{"compound": "Ti6O (titanium oxide)", "space_group": "P-31m", "system": "+1% biaxial strain in the (11-20) plane", "method": "SevenNet-l3i5 (machine-learned potential)", "lowest zone-center optical phonon frequency (negative if imaginary) [cm⁻¹]": 128.0}
{"compound": "intermetallic Y3Au2Ga", "space_group": "P4/mmm", "system": "+1.5% uniaxial strain along [100]", "method": "MACE-MPA-0 (machine-learned potential)", "lowest zone-center optical phonon frequency (negative if imaginary) [cm⁻¹]": 40.52}
{"compound": "Mg2SSe", "space_group": "P-4m2", "system": "+1.5% biaxial strain in the (100) plane", "method": "PET-MAD-S 1.6 (machine-learned potential)", "atomic volume [Å3/atom]": 24.9}
{"compound": "CaSc2TiO6 (calcium scandium titanium oxide)", "space_group": "R3", "method": "MACE-MPA-0 (machine-learned potential)", "E_f [eV atom⁻¹]": -3.45}
{"compound": "TiP4", "space_group": "C2/m", "system": "on the lattice of VP4", "method": "DFT-LDA", "electronic DOS in a window of about ±0.2 eV centered on the Fermi energy [states/eV per atom]": 0.391}
{"compound": "NaLuTe2 (sodium lutetium telluride)", "space_group": "R-3m", "method": "DFT-LDA", "E_f [eV atom⁻¹]": -1.25}
{"compound": "AlW2Mo5", "space_group": "I4/mmm", "method": "r2SCAN meta-GGA", "electronic DOS in a window of about ±0.2 eV centered on the Fermi energy [states/eV per atom]": 0.650}
{"compound": "Nb4InC2Te", "space_group": "P-6m2", "method": "DFT (PBEsol)", "calculated E_g [eV]": 0.00}